crystal	space group	system	functional	remark	result
ZnCl⁺ + Cl + 2e⁻ channel in electron ionization of gaseous ZnCl₂	-	-	PBE0-D3(BJ)//ωB97X-D3(BJ)	not checked against measurements	thermodynamic threshold energy at 0 K 13.29 eV
loss of H⁺ from the neutral complex [Sb(C₆H₄O₂)(OH)(H₂O)] to give [Sb(C₆H₄O₂)(OH)₂]⁻ in water	-	ligand, in any protonation state: catecholate	r²SCAN-D4/SMD//B3LYP-D4 with no outer waters and a literature proton hydration energy	the same calculation in ωB97M-V/SMD missed its lab check; the method's mean absolute error on like measurements is 4.0 log units	acid dissociation exponent at 25 °C 7.2
a-InGaZnO₄ model prepared by cooling at 270 K/ps	-	O atom (bonded to 2 In and 1 Zn at 1.89 to 2.05 Å), quenched sample no. 2, free of defects	LAK on r²SCAN geometries	such values missed their lab check; a learned potential made the glass	¹⁷O quadrupole coupling constant (C_Q) 5.28 MHz
WC (tungsten carbide)	P-6m2, #187	vacancy-mediated molybdenum diffusion, substitutional on the W site, paired with a W vacancy, chemical potentials limited by the elemental phases or spontaneous vacancy formation, competing compounds neglected	optB86b-vdW on r²SCAN geometries	the same calculation in r2SCAN missed its lab check; diffusion in real samples may be far faster	Ea for diffusion, equilibrium cv, W-rich 10.45 eV; Ea for diffusion, equilibrium cv, C-rich 9.95 eV
bond-breaking step N₂H₄* → NH₂NH* + hydrogen adatom on molybdenum (110) with a preadsorbed NH density of 7.1 nm⁻²	-	cell cross-section 1.12 nm^2	harmonic transition-state theory on optB88-vdW//rev-vdW-DF2	the same calculation in rev-vdW-DF2 missed its lab check on clean surfaces' barriers; the layer has a lower arrangement that the search missed; the layer rearranges into a higher form than its reference, and a lower one may exist; the search may have missed a lower arrangement of the layer	log10 of the forward rate constant in s⁻¹ at 200 °C 7.4; log10 of the forward rate constant in s⁻¹ at 300 °C 8.4; log10 of the forward rate constant in s⁻¹ at 400 °C 9.1
Ge(100)-(2×1), with one OH and one H on each dimer, and every OH on the same side of the row	-	band of the Hf-N stretch of N bonded to two C and Hf (mixed with the rock of CH3 bonded to N; 2 modes per cell) at the reacting site after the step O-H* + Hf(NMe2)4 → O-Hf(NMe2)3* + HNMe2, 1.3 nm² cell	DFT-PBEsol	the product may have lower forms	harmonic vibrational frequency (intensity-weighted average) 500 cm⁻¹
amorphous 1:3:6 indium-gallium-zinc oxide	-	Zn atom (neighbours O at 1.92, 1.96 and 1.96 Å; nearest metal Zn at 3.02 Å; 1.78 Å from the defect) at an O vacancy (charge +1; the missing O was bonded to 1 Ga and 3 Zn; nearest metals Zn at 1.8 Å, Ga at 1.8 Å, Zn at 2.4 Å, Zn at 2.7 Å and Zn at 3.3 Å)	DFT (r2SCAN)	a learned potential made the glass; this form is never the stable one in HSE06	local s spin magnetization inside the PAW sphere 0.019 electrons; p-projected spin density integrated over the atomic PAW sphere 0.028 electrons; atomic d spin population ρd within the PAW radius 0.013 electrons
amorphous Al2O3 with 7.2 OH per nm²	-	reaction Mo(CO)6 → Mo(CO)5* + CO at a full inhibitor layer of isopropanol (bound by iPrOH + OH* → C3H7O* + H2O; 3.6 per nm²), less one molecule per cell,, 1.11 nm² cell	rev-vdW-DF2//r²SCAN+rVV10	not checked against measurements; one patch of a glass that a learned potential made; the slab has a lower form	transition-state energy relative to the separated reactants 1.17 eV; ETS − EIS, with the adsorbed state as initial state (IS) 1.66 eV; reaction energy from the separated reactants to the adsorbed products 0.80 eV; reaction energy to the fully separated products, referenced to the separated reactants 0.85 eV
gaseous RuCpMe(CO)	-	name: carbonyl(cyclopentadienyl)(methyl)ruthenium	ωB97X-D3(BJ)	-	shortest Ru–C bond length (central atom to ligand) 1.876 Å; largest Ru–C separation between centre and ligand 2.262 Å; C–Ru–C angle 92 degrees; lowest value of ∠C–Ru–Cp 127 degrees; maximum C–Ru–Cp_cent angle 131 degrees
one Ir atom on free-standing graphene with a single C vacancy, at 6% biaxial tension	-	where it lands	r²SCAN+rVV10	this method missed its lab check	perpendicular distance from the mid-plane of the sheet 0.84 Å
gas-phase reaction Li(dmamp) → Li + dmamp	-	dmamp: 1-dimethylamino-2-methyl-2-propoxo	r²SCAN-D4//PBE0-D3(BJ)	not checked against measurements	bond dissociation enthalpy, ΔH_298 367.0 kJ mol⁻¹
(0001) surface of α-quartz (SiO₂) with 9.7 geminal silanol groups per nm²	-	C atom (bonded to 3 H and Ga; one of 3 alike) of intact adsorbed GaMe3, at a coverage of 0.70/nm²	HSE06 ΔSCF on r²SCAN+rVV10 geometries	its lab check passed, but had no case like this	C 1s XPS binding energy referred to the vacuum level of the surface before adsorption and calibrated to a single measured peak 288.73 eV
gaseous WH2(SiH3)Cp	-	-	PW6B95-D3(BJ)//ωB97X-D3(BJ)	a ground state's spin is unsure; strong spin-orbit coupling is left out	relative energy of the singlet (triplet taken as zero) -5.3 kJ mol⁻¹
Hf₀.₅Zr₀.₅O₂ in the tetragonal P42/nmc phase with 3.12% aluminum and 3.12% tantalum substitution on the cation sublattice	-	zero stress, one Hf₁₅Zr₁₅AlTaO₆₄ special quasirandom structure (SQS)	DFT-PBEsol	not checked against measurements	shortest lattice parameter of the pseudocubic cell 5.050 Å; intermediate pseudocubic lattice parameter 5.051 Å; pseudocubic long-axis length 5.181 Å
NiSi₂ (nickel disilicide)	Fm-3m, #225	freestanding 1.24-nm-thick (111)-oriented thin film, 12 atomic planes, both sides ending in Si 0.78 Å above the adjacent Ni plane as cut, ordered Cl overlayer adsorbed on the upper side at 8 atoms nm⁻², current in the [10-1] direction at 300 K	DFT (r2SCAN)	not checked against measurements	Sharvin conductance per unit width with EF shifted by -0.2 eV 7.63 G₀/nm; Sharvin conductance per unit width with EF shifted by -0.1 eV 7.34 G₀/nm; Sharvin conductance per unit width with EF shifted by +0.1 eV 7.40 G₀/nm; Sharvin conductance per unit width with EF shifted by +0.2 eV 8.47 G₀/nm
a-In-Zn-O (cation ratio In:Zn = 1:2)	-	O atom (bonded to 2 In and 2 Zn; 2.84 Å from the defect) at interstitial H (charge +1; as a hydroxyl; nearest metals Zn at 2.5 Å, Zn at 2.6 Å, In at 2.6 Å, In at 2.6 Å and Zn at 2.8 Å)	LAK on r²SCAN geometries	such values missed their lab check; a learned potential made the glass	¹⁷O quadrupole coupling constant (C_Q) 2.36 MHz
gaseous CuS⁺	-	triplet, cation of: copper monosulfide	ωB97X-D3(BJ)	-	ZPE correction 0.021 eV; ωe 332 cm⁻¹
free pair of neutral carbon and tellurium atoms	-	energies in the center-of-mass system, collision at zero impact parameter, lowest state found	scalar-relativistic PBE0	not checked against measurements	distance of closest approach r0 at E = 1000 eV 0.4336 Å; distance of closest approach r0 at E = 3000 eV 0.2745 Å
single Rh vacancy on Al-terminated RhAl(100) (CsCl type)	-	without reconstruction, thermodynamically most stable termination	DFT-PBEsol	not checked against measurements; may include the magnetism of the slab's underside; this ideal face wouldn't be stable in equilibrium	300 °C effective formation energy referred to the bulk crystal at stoichiometry 0.00 eV
[Sn(C₃H₄N₂)(H₂O)₃]2+ in water	-	distorted seesaw, singlet, ligand bound by 1 ring N, protonated at ring N; ligand, in any protonation state: pyrazole	ωB97M-V/SMD//B3LYP-D4 with no outer waters	-	Sn–N(ring) Wiberg bond index 0.48; smallest WBI between Sn and a coordinated water molecule 0.26; WBI_max(Sn–OH₂) 0.34
the gas-phase reaction InEt → In + Et	-	-	a collision-limit estimate on r²SCAN-D4//PBE0-D3(BJ)	not checked against measurements; spin-orbit coupling is treated only roughly	upper-bound log10 k(p→∞) at 200 °C, with k in s⁻¹ -2.3; upper-bound log10 k(p→∞) at 300 °C, with k in s⁻¹ 0.9; upper-bound log10 k(p→∞) at 400 °C, with k in s⁻¹ 3.2
a-In-Ga-O (cation ratio In:Ga = 1:2)	-	Ga atom (bonded to 5 O at 1.88 to 2.07 Å), quenched sample no. 1, free of defects	HSE06 on r²SCAN geometries	such values missed their lab check; a learned potential made the glass	⁷¹Ga quadrupolar coupling constant C_Q 24.4 MHz
amorphous 2:1:1 indium-gallium-zinc oxide	-	O atom (bonded to 2 In and 1 Ga at 1.79 to 2.13 Å), quenched sample no. 5, free of defects	DFT (r2SCAN)	such values missed their lab check; a learned potential made the glass	¹⁷O quadrupole coupling constant (C_Q) 4.76 MHz; electric-field-gradient (EFG) asymmetry η 0.42
amorphous TiO2 with 4.1 OH per nm²	-	H2O adsorbed on a full inhibitor layer of trimethoxy(propyl)silane (bound by Si(nPr)(OMe)3 + H* → SiC5H13O2* + CH4O; 2.0 per nm²), 1.46 nm² cell, gas at 10 Pa	transition-state theory on optB88-vdW//r²SCAN+rVV10	r2SCAN+rVV10 missed its lab check on layers' densities and losses; one patch of a glass that a learned potential made; the reference surface relaxed to a lower form	log10 of the equilibrium fractional coverage by the intact molecule at 250 °C, ignoring reactions -4.5
amorphous HfO₂ with 6.7 OH/nm²	-	(cyclopentadienyl)tris(dimethylamido)hafnium adsorbed on a full inhibitor layer of trimethoxy(propyl)silane (bound by Si(nPr)(OMe)3 + H* → SiC5H13O2* + CH4O; 2.5 per nm²), less one molecule per cell,, simulation cell cross-section 1.19 nm²	HSE06-D3(BJ)//r²SCAN+rVV10	not checked against measurements; one patch of a glass that a learned potential made	adsorption energy of the intact molecule, negative when bound -1.13 eV
gaseous Mo(NtBu)F	-	name: (tert-butylimido)fluoromolybdenum	ωB97M-V//ωB97X-D3(BJ)	not checked against measurements	IP_vert 7.75 eV; adiabatic IE 7.46 eV; E(neutral) − E(anion) with both at the neutral equilibrium geometry 1.13 eV; adiabatic electron affinity (AEA) 1.22 eV; vertical detachment energy (VDE) of the anion 1.24 eV
alpha-gallium oxide	R-3c, #167	Y_Ga	hybrid DFT (HSE06)	the carriers may be the host's own; a charge may not be stable; the host's gap may be too narrow	trap level Et − Ev (2+/0) 0.40 eV; trap depth Ec − Et (2+/0) 4.23 eV
bare Cu(111) versus methylated amorphous SiO₂ (a model of SiOCH), with 2.8 Si-CH₃ and 1.4 OH per nm²	-	initial uptake of tetraisopropoxohafnium with no inhibitor, P_prec = 10 Pa	transition-state theory on r²SCAN+rVV10 (no better than guessing on published processes)	this method missed its lab check on sticking probabilities; first steps on ideal surfaces, not a film's selectivity; one patch of a glass that a learned potential made; the slab may have a lower form; this approach missed its lab check on selectivity; uptake on Cu(111) may be too high	decadic logarithm of the uptake rate ratio r(Cu(111))/r(SiOCH) at 150 °C 0.0; decadic logarithm of the uptake rate ratio r(Cu(111))/r(SiOCH) at 250 °C 0.0; decadic logarithm of the uptake rate ratio r(Cu(111))/r(SiOCH) at 350 °C 0.0
4-layer stack of InSe in AbbA CaaC AbbA BaaB stacking	-	registry given bottom first, anions in caps	r²SCAN+rVV10	not checked against measurements	interlayer binding energy per interface 14.86 meV/Å^2; out-of-plane potential difference (top minus bottom, in vacuum) -0.4 mV; out-of-plane polarization P_2D (positive upward) -0.004 pC/m
AlN	P63mc	wurtzite structure, in uniaxial strain normal to (11-20), lateral lattice held	DFT-PBEsol	-	true tensile stress at 1.2% strain 4.43 GPa; true tensile stress at 3% strain 10.6 GPa; true tensile stress at 6% strain 19.8 GPa; true tensile stress at 9% strain 27.6 GPa; true tensile stress at 12% strain 34.1 GPa; true tensile stress at 15% strain 39.3 GPa
gaseous AsOF	-	name: fluorooxoarsenic	ωB97M-V//ωB97X-D3(BJ)	-	As 4p character of the added electron's orbital in the geometry-optimised anion 69 %; O 2p character of the added electron's orbital in the geometry-optimised anion 24 %; root-mean-square radius of the excess electron's orbital at the optimized anion geometry 1.8 Å
Cl⁻ binding to [TiCl₃(H₂O)₃]⁺ in water (giving [TiCl₄(H₂O)₂] + H₂O)	-	-	r²SCAN-D4/SMD//B3LYP-D4 with no outer waters	the same calculation in ωB97M-V/SMD missed its lab check; the method's mean absolute error on like measurements is 8.8 log units	log10 K_assoc at T = 25 °C 11.6